DFT results

r2SCAN gives TiRh₂Ge in No. 139 a root-mean-square Fermi velocity of 3.99 10⁵ m/s, a plasma frequency along a of 1.93 eV, a plasma frequency along b of 1.93 eV and a plasma frequency along c of 4.28 eV.

r2SCAN gives Ta₂Ge in No. 62 a root-mean-square Fermi velocity of 4.65 10⁵ m/s.